As on Ga's site near the interface of Al2O3 on As-terminated In0.5Ga0.5As(001), 8.3 Å into the In0.5Ga0.5As from interface 1, the upper As-terminated (001) face of In0.5Ga0.5As against Al2O3 / HISS (remark: one site in one model; the same calculation in HSE06 missed its lab check) / ε(+2/+1) − E$_{VBM}$, In$_{0.5}$Ga$_{0.5}$As: 0.38 eV / ε(+1/0) − E$_{VBM}$, In$_{0.5}$Ga$_{0.5}$As: 0.64 eV